DFT results

We ran DFT (LDA) on wz-AlN:Ca,Hf with 8.33% Ca and 8.33% Hf as percentages of all cation sites (stress-free, one Al40Ca4Hf4N48 SQS, homogeneous ferroelectric reversal along the path through the layered-hexagonal nonpolar reference) (remark: not checked against measurements) and found that its transition-state energy for polarization switching, relative to the initial polar state is 148.0 meV per formula unit, its relative energy of the reversed state (initial state = 0, dopants not redistributed) is 15.0 meV per formula unit and its half of the polarisation reversal 2P_s along the c-axis is 122.9 μC cm⁻². We ran r2SCAN+rVV10 on HexSH adsorbed on TiN(111), with a full layer of O in the places of the next N (adsorbed without dissociation, 0.68/nm²) (remark: not checked against measurements; an idealized termination) and found that its E_ad (negative values indicate attraction to the surface) is -0.74 eV. When MoCl5 on bare TiO2 anatase (101) (adsorbed without dissociation, 0.86/nm²) is calculated with r2SCAN+rVV10, the surface distortion energy is 2.65 eV, the E(adsorbate in adsorbed geometry) − E(relaxed free adsorbate) is 2.01 eV, the interaction energy (E_int) of the distorted fragments, adsorbate and surface is -6.76 eV, the ΔE_c,nl on adsorption (nonlocal dispersion term) is -0.63 eV, the change in zero-point vibrational energy on adsorption is 0.03 eV and the maximum harmonic frequency of the adsorbate is 410 cm⁻¹. When F bound to the Si vacancy in nickel silicide (NiSi) (space group No. 62) is calculated with PBEsol on rescaled r2SCAN geometries (remark: not checked against measurements), the log10 of the vacancy concentration per host atom required to trap 50% of the F at 100 °C is -33.4, the log10 of the vacancy concentration per host atom required to trap 50% of the F at 400 °C is -18.6 and the log10 of the vacancy concentration per host atom required to trap 50% of the F at 800 °C is -11.8. When an O atom (bonded to 2 Ga and 1 Zn; 2.67 Å from the defect) at an O vacancy holding one H (charge -1; as H on metal; the missing O was bonded to 1 Ga and 2 Zn; nearest metals Zn at 1.9 Å, Ga at 2.0 Å, Zn at 2.1 Å, Ga at 2.6 Å and Zn at 2.9 Å) in non-crystalline InGaZnO4 is calculated with HSE06 on r2SCAN geometries (remark: such values missed their lab check; a learned potential made the glass; metals trap two of the electrons, and in HSE06 such forms are almost never as stable as charge +1; includes a lasting rearrangement of the glass), the electric quadrupole coupling constant C_Q of the O-17 nucleus is 4.72 MHz. We ran r2SCAN molecular dynamics on one impact of a neutral 25 eV Ar atom on fluorinated monoclinic HfO2(-111), with 18.3 F per nm² (incident along the normal, on a line that passes 1.14 Å from F 1.0 Å above the top and 1.30 Å from Hf 0.5 Å below the top, slab at 0 K, at the moment of the greatest force on the projectile) (remark: one trajectory, not a mean) and found that its net force on the projectile is 17.4 eV/Å, its distance from the impinging particle to its closest fluorine neighbor is 1.73 angstrom, its signed depth of the projectile from the uppermost host atom (positive downward) is -1.93 angstrom and its kinetic energy E_kin of the bombarding particle is 17.17 eV. When a kink along the alternating A/B close-packed steps between (0001) terraces of Ru (space group No. 194) (averaged over type A and type B step edges, derived from high-index (-1 3 -2 18) without reconstruction, 6.7 Å between kinks, terraces of width 8.4 Å) is calculated with RPBE on rescaled PBEsol geometries (remark: the same calculation in r2SCAN+rVV10 missed its lab check), the kink energy is 265 meV, the average distance between independent, thermally generated kinks as estimated at 25 °C is 4100 nm, the average distance between independent, thermally generated kinks as estimated at 200 °C is 90 nm and the average distance between independent, thermally generated kinks as estimated at 400 °C is 13 nm. We ran ωB97M-V/SMD//B3LYP-D4 on the oxidation of the germanium model compound GeF3–GeH3 at its Ge–Ge bond by the HO2⁻ anion in water (stepwise oxidative pathway, 1 M etchant, 3 added explicit waters) (remark: this method missed its lab check; probably too high, as this functional overestimates saddles with a long O-O bond; ωB97M-V's barriers for Ge and SiGe are far above those from measured etch rates) and found that its Δ‡G at 25 °C (greatest increase from the reactants or any preceding local minimum) is 91.4 kJ/mol and its log10(k_Eyring/s⁻¹) per bond at 25 °C with 1 mol/L etchant is -3.2. When an In atom (neighbours O at 2.04, 2.21, 2.23, 2.30 and 2.35 Å; H at 1.93 Å; nearest metal Ga at 3.00 Å; 1.93 Å from the defect) at an O vacancy holding one H (charge 0; as H on metal; the missing O was bonded to 3 In and 1 Ga; nearest metals Ga at 1.8 Å, In at 2.4 Å, In at 2.5 Å, In at 2.6 Å and Ga at 3.4 Å) in In-Ga-Zn oxide (amorphous, 2:1:2 metal atomic ratio) is calculated with LAK on r2SCAN geometries (remark: not checked against measurements; a learned potential made the glass; it may ionize in a larger cell; the isotropic part lacks core polarization; this form is never the stable one in HSE06), the isotropic hyperfine constant A_iso of ¹¹⁵In is 90.0 MHz, the principal value of A(¹¹⁵In) with the smallest magnitude is 82.0 MHz, the ¹¹⁵In hyperfine interaction along the principal axis of second-strongest coupling is 83.0 MHz and the principal value of A(¹¹⁵In) with the largest magnitude is 105 MHz. When the etch step *AlCl2 + *Cl → AlCl3(g) (the Al is an adatom, and takes Cl from the terrace) on RuAl(110) at a terrace Cl density of 6.0 per nm² (1.00 nm² surface cell) is calculated with r2SCAN+rVV10 (remark: not checked against measurements; its electronic state is in doubt; r2SCAN+rVV10's magnetism here may be an artefact), the barrier height is 0.22 eV and the maximum energy climb along the path through desorption, from any state to a later one is 2.46 eV. We ran LAK on r2SCAN geometries on an O atom (bonded to 4 In; 3.18 Å from the defect) at an O vacancy holding two H (charge 0; as two H on metals; the missing O was bonded to 4 In; nearest metals In at 2.1 Å, In at 2.4 Å, In at 2.7 Å, In at 2.8 Å and In at 3.5 Å) in non-crystalline In2O3 (remark: such values missed their lab check; a learned potential made the glass; includes a lasting rearrangement of the glass) and found that its electric quadrupole coupling constant C_Q of the O-17 nucleus is -3.06 MHz. When a Hf atom (in C8H22HfN3; bonded to 3 N, and to 2 O of the surface) of the adsorbed product of the step O-Hf(NEt2)3* + NH3 → O-Hf(NH2)(NEt2)2* + HNEt2 (earlier: Hf(NEt2)4 binds at O-H and loses NEt2 as HNEt2) on OH-terminated α-cristobalite SiO2(101) bearing 4.9 single Si–OH groups per square nanometer (coverage = 0.61/nm2) is calculated with r2SCAN ΔSCF on r2SCAN+rVV10 geometries (remark: its lab check passed, but had no case like this; its calibration, in a metal, may not carry over; the product may have lower forms; less sure for a transition metal in a compound), the Hf 4f7/2 XPS peak position on a binding-energy scale zeroed at the adsorbate-free surface's vacuum level and calibrated with one measured line is 20.99 eV. We ran HISS on a Si vacancy near the pseudomorphic Si0.75Ge0.25/Si(001) interface (7.5 Å from interface 1 into the Si, bonded to 4 Si atoms) (remark: one site in one model; the same calculation in HSE06 missed its lab check) and found that its +1/0 trap level above the Si0.75Ge0.25 valence band edge is 0.19 eV, its 0/-1 trap level above the Si0.75Ge0.25 valence band edge is 0.62 eV and its -1/-2 trap level above the Si0.75Ge0.25 valence band edge is 0.94 eV. We ran HSE06 ΔSCF on a C atom (bonded to 4 Si at 1.88 to 1.90 Å; 1.5 Å into the 4H-SiC from the interface at the Si face (0001) of 4H-SiC) in a stack of Al2O3 on 4H-SiC(0001) (remark: atoms' shifts narrowly missed their lab check; one small model of the interface) and found that its ΔBE(C 1s) vs. the 4H-SiC interior mean is -0.07 eV. We ran DFT (LDA) on CaTiO3 in its perovskite form ((110) epitaxial film at a biaxial misfit strain of 0%, P-1 phase, pseudocubic axes chosen so that a ≤ b) (remark: not checked against measurements) and found that its cell length a is 3.758 angstrom, its cell length b is 3.774 angstrom, its c lattice parameter is 3.767 angstrom, its V_f.u. is 53.42 Å3, its mean interoctahedral B–X–B bond angle is 153.1 deg and its maximum deviation from 90° of the angles between lattice vectors is 0.5 deg. When Co4 cluster on Cu(100) (putative global minimum, unreacted with the surface) is calculated with r2SCAN+rVV10 (remark: this method missed its lab check), the energy per atom to break the cluster up completely into isolated adatoms on the surface is 0.45 eV, the dissociation energy for loss of one atom as an isolated adatom is 0.79 eV, the mean adsorption energy per atom relative to free atoms (positive = exothermic) is 3.85 eV and the energy cost of dividing into two surface-bound clusters with 2 and 2 atoms is 0.92 eV.